DFT-r2SCAN gives WC-type TeZr (+2.4% biaxial strain parallel to (10-10), zero out-of-plane strain) a density of states within about 0.2 eV of the Fermi level of 0.149 states/eV per atom, an energy relative to the unstrained cell of 20.41 meV/atom and a mean in-plane stress, positive in tension of 5.318 GPa.

HSEsol predicts that Li3Ga (Fm-3m) (-3.6% biaxial strain in the (110) plane) has a lowest optical phonon at the zone centre (negative if imaginary) of 216.5 cm⁻¹.

DFT-HSE06 predicts that Mg2CdZn3Te6 (P3m1) (+2.4% biaxial strain in the (0001) plane, other dimensions held) has a calculated band gap of 1.9 eV.

DFT-r2SCAN predicts that Hg2MgSe2Te (Imm2) has a hole mass (harmonic mean over directions) of 0.133 m_e.